{"compound": "iodine pentafluoride (IF5)", "space_group": "I4mm", "method": "DFT-r2SCAN", "electron density-of-states effective mass [mₑ]": 3.53, "smallest principal value of the conduction-band effective mass tensor [mₑ]": 0.60, "heaviest principal electron mass [mₑ]": 5.01, "energy separation to the next conduction band at the CBM [eV]": 1.66, "hole DOS mass [mₑ]": 13.36, "smallest principal effective mass of holes [mₑ]": 4.13}
{"compound": "thallium scandium fluoride TlScF6", "space_group": "R-3", "method": "r2SCAN+rVV10", "electron density-of-states effective mass [mₑ]": 0.87, "smallest principal value of the conduction-band effective mass tensor [mₑ]": 0.85, "heaviest principal electron mass [mₑ]": 0.94, "energy separation to the next conduction band at the CBM [eV]": 3.14, "hole DOS mass [mₑ]": 16.04, "smallest principal effective mass of holes [mₑ]": 7.44}
{"compound": "KInClF3", "space_group": "Cmcm", "method": "r2SCAN+rVV10", "electron density-of-states effective mass [mₑ]": 0.64, "smallest principal value of the conduction-band effective mass tensor [mₑ]": 0.51, "heaviest principal electron mass [mₑ]": 0.89, "energy separation to the next conduction band at the CBM [eV]": 1.78, "hole DOS mass [mₑ]": 16.39, "smallest principal effective mass of holes [mₑ]": 2.13}
{"compound": "ZnIn2O2Cl4", "space_group": "C2/m", "method": "DFT-r2SCAN", "electron density-of-states effective mass [mₑ]": 0.42, "smallest principal value of the conduction-band effective mass tensor [mₑ]": 0.36, "heaviest principal electron mass [mₑ]": 0.49, "energy separation to the next conduction band at the CBM [eV]": 1.89, "hole DOS mass [mₑ]": 3.63, "smallest principal effective mass of holes [mₑ]": 0.88}
{"compound": "sodium hexafluoroplumbate (Na2PbF6)", "space_group": "P-31m", "method": "r2SCAN+rVV10", "electron density-of-states effective mass [mₑ]": 0.86, "smallest principal value of the conduction-band effective mass tensor [mₑ]": 0.86, "heaviest principal electron mass [mₑ]": 0.90, "energy separation to the next conduction band at the CBM [eV]": 5.00, "hole DOS mass [mₑ]": 24.90, "smallest principal effective mass of holes [mₑ]": 9.61}
{"compound": "TlAlF6", "space_group": "P21/c", "method": "r2SCAN+rVV10", "electron density-of-states effective mass [mₑ]": 0.71, "smallest principal value of the conduction-band effective mass tensor [mₑ]": 0.71, "heaviest principal electron mass [mₑ]": 0.76, "energy separation to the next conduction band at the CBM [eV]": 1.22, "hole DOS mass [mₑ]": 8.34, "smallest principal effective mass of holes [mₑ]": 2.93}
{"compound": "CaAs2O6", "space_group": "P-31m", "method": "r2SCAN+rVV10", "electron density-of-states effective mass [mₑ]": 0.48, "smallest principal value of the conduction-band effective mass tensor [mₑ]": 0.43, "heaviest principal electron mass [mₑ]": 0.66, "energy separation to the next conduction band at the CBM [eV]": 1.70, "hole DOS mass [mₑ]": 17.35, "smallest principal effective mass of holes [mₑ]": 3.51}
{"compound": "hafnium tungstate (HfW2O8)", "space_group": "P-3m1", "method": "DFT-r2SCAN", "electron density-of-states effective mass [mₑ]": 1.83, "smallest principal value of the conduction-band effective mass tensor [mₑ]": 0.71, "heaviest principal electron mass [mₑ]": 3.83, "energy separation to the next conduction band at the CBM [eV]": 0.00, "hole DOS mass [mₑ]": 14.52, "smallest principal effective mass of holes [mₑ]": 4.13}
{"compound": "aluminum vanadate (AlVO4)", "space_group": "R32", "method": "r2SCAN+rVV10", "electron density-of-states effective mass [mₑ]": 39.01, "smallest principal value of the conduction-band effective mass tensor [mₑ]": 34.24, "energy separation to the next conduction band at the CBM [eV]": 0.00, "hole DOS mass [mₑ]": 8.12, "smallest principal effective mass of holes [mₑ]": 3.90, "largest principal effective mass of holes [mₑ]": 7.76}
{"compound": "Pb2Cd(BO3)2", "space_group": "P-3", "method": "DFT-r2SCAN", "electron density-of-states effective mass [mₑ]": 3.98, "smallest principal value of the conduction-band effective mass tensor [mₑ]": 1.12, "heaviest principal electron mass [mₑ]": 4.39, "energy separation to the next conduction band at the CBM [eV]": 0.93, "hole DOS mass [mₑ]": 8.60, "smallest principal effective mass of holes [mₑ]": 2.10}
{"compound": "lithium hexafluoroplumbate (Li2PbF6)", "space_group": "R-3", "method": "r2SCAN+rVV10", "electron density-of-states effective mass [mₑ]": 1.00, "smallest principal value of the conduction-band effective mass tensor [mₑ]": 1.02, "heaviest principal electron mass [mₑ]": 1.06, "energy separation to the next conduction band at the CBM [eV]": 5.00, "hole DOS mass [mₑ]": 12.55, "smallest principal effective mass of holes [mₑ]": 2.37}
{"compound": "thallium hexafluoroantimonate (TlSbF6)", "space_group": "R-3", "method": "DFT-r2SCAN", "electron density-of-states effective mass [mₑ]": 2.48, "smallest principal value of the conduction-band effective mass tensor [mₑ]": 1.10, "heaviest principal electron mass [mₑ]": 1.57, "energy separation to the next conduction band at the CBM [eV]": 3.01, "hole DOS mass [mₑ]": 14.14, "smallest principal effective mass of holes [mₑ]": 4.09}
{"compound": "bismuth arsenate (BiAsO4)", "space_group": "I4_1/a", "method": "r2SCAN+D4", "electron density-of-states effective mass [mₑ]": 1.60, "minimum interband spacing to the next-higher band over near-edge electron states [eV]": 1.00, "smallest principal value of the conduction-band effective mass tensor [mₑ]": 0.56, "heaviest principal electron mass [mₑ]": 0.70, "energy separation to the next conduction band at the CBM [eV]": 1.48, "hole DOS mass [mₑ]": 3.00}
{"compound": "PbCu2SiS4", "space_group": "Pmn21", "method": "r2SCAN+rVV10", "electron density-of-states effective mass [mₑ]": 2.03, "smallest principal value of the conduction-band effective mass tensor [mₑ]": 0.35, "heaviest principal electron mass [mₑ]": 2.48, "energy separation to the next conduction band at the CBM [eV]": 0.09, "hole DOS mass [mₑ]": 2.53, "smallest principal effective mass of holes [mₑ]": 0.83}
{"compound": "CaBiO2Cl", "space_group": "P21/m", "method": "r2SCAN+rVV10", "electron density-of-states effective mass [mₑ]": 1.69, "smallest principal value of the conduction-band effective mass tensor [mₑ]": 0.54, "heaviest principal electron mass [mₑ]": 3.78, "energy separation to the next conduction band at the CBM [eV]": 0.81, "hole DOS mass [mₑ]": 2.67, "smallest principal effective mass of holes [mₑ]": 1.50}
{"compound": "zinc gallium iodide ZnGa2I4", "space_group": "P2_1", "method": "r2SCAN+rVV10", "electron density-of-states effective mass [mₑ]": 0.64, "smallest principal value of the conduction-band effective mass tensor [mₑ]": 0.30, "heaviest principal electron mass [mₑ]": 0.97, "energy separation to the next conduction band at the CBM [eV]": 0.14, "hole DOS mass [mₑ]": 0.83, "smallest principal effective mass of holes [mₑ]": 0.76}
{"compound": "Ga2SnO4Cl2", "space_group": "C2/m", "method": "r2SCAN+rVV10", "electron density-of-states effective mass [mₑ]": 0.38, "smallest principal value of the conduction-band effective mass tensor [mₑ]": 0.31, "heaviest principal electron mass [mₑ]": 0.49, "energy separation to the next conduction band at the CBM [eV]": 3.05, "hole DOS mass [mₑ]": 17.78, "smallest principal effective mass of holes [mₑ]": 6.43}
{"compound": "aluminum arsenate (AlAsO4)", "space_group": "R32", "method": "r2SCAN+rVV10", "electron density-of-states effective mass [mₑ]": 0.65, "smallest principal value of the conduction-band effective mass tensor [mₑ]": 0.65, "heaviest principal electron mass [mₑ]": 0.67, "energy separation to the next conduction band at the CBM [eV]": 1.83, "hole DOS mass [mₑ]": 19.99, "smallest principal effective mass of holes [mₑ]": 14.04}
{"compound": "ZnAl2O(BO3)2", "space_group": "R32", "method": "r2SCAN+rVV10", "electron density-of-states effective mass [mₑ]": 0.53, "smallest principal value of the conduction-band effective mass tensor [mₑ]": 0.53, "heaviest principal electron mass [mₑ]": 0.54, "energy separation to the next conduction band at the CBM [eV]": 2.54, "hole DOS mass [mₑ]": 10.18, "smallest principal effective mass of holes [mₑ]": 2.08}
{"compound": "TiGe3O8", "space_group": "P-4m2", "method": "r2SCAN+rVV10", "electron density-of-states effective mass [mₑ]": 0.59, "smallest principal value of the conduction-band effective mass tensor [mₑ]": 0.50, "heaviest principal electron mass [mₑ]": 0.92, "energy separation to the next conduction band at the CBM [eV]": 1.26, "hole DOS mass [mₑ]": 11.00, "smallest principal effective mass of holes [mₑ]": 6.38}
{"compound": "Na2CdBr2F2", "space_group": "I4/mmm", "method": "DFT-r2SCAN", "electron density-of-states effective mass [mₑ]": 0.41, "smallest principal value of the conduction-band effective mass tensor [mₑ]": 0.38, "heaviest principal electron mass [mₑ]": 0.43, "energy separation to the next conduction band at the CBM [eV]": 3.16, "hole DOS mass [mₑ]": 10.21, "smallest principal effective mass of holes [mₑ]": 2.17}